DFT results

Ge on La's site next to interstitial O in hexagonal La2O3 (P-3m1) (charge 0, spin 1/2, about C1 symmetry, nucleus: La with 7 O at 2.36 to 2.72 Å, 2.63 Å from the atom with the most spin) was studied in r²SCAN on HSE06 geometries (remark: this charge is never the stable one; the isotropic part lacks core polarization), where its ¹³⁹La isotropic hyperfine coupling constant equals -11.8 MHz and its anisotropic ¹³⁹La hyperfine coupling constant b (A∥ = a + 2b) equals -1.13 MHz.